Q: What does ωB97X-D3(BJ) give for gaseous BF(NH2)⁺ (singlet, cation of: amidofluoroboron)?
A: The Hirshfeld charge on the B atom is 0.68 e, the Hirshfeld charge on the F atom is 0.03 e and the Hirshfeld charge on the amido ligand is 0.29 e.